First-principles data

formula & space group & system & theory & result \\
\hline
rock-salt CaS & Fm-3m & +1% uniaxial strain along [001] & DFT-PBEsol & isotropic Poisson ratio (VRH) 0.219; speed of sound (longitudinal, polycrystalline) 6.576 km s⁻¹; transverse elastic wave velocity in the polycrystal 3.944 km s⁻¹; elastic Debye temperature θ$_{D}$ 460.3 K \\
TiAg & P4/nmm & on the lattice of TiCd & DFT-PBE & DOS within ~0.2 eV of E$_{F}$ 0.849 states/eV per atom \\